Task: estimate the AM05 result for ordered In<sub>0.5</sub>Ga<sub>0.25</sub>Al<sub>0.25</sub>P<sub>0.5</sub>As<sub>0.5</sub> [Cm] (remark: doubtful: it includes the strain energy of another functional's geometry).
Answer: energy of mixing from In3AlP2As2 and Ga3AlP2As2 in the Cm structure 20.21 meV/atom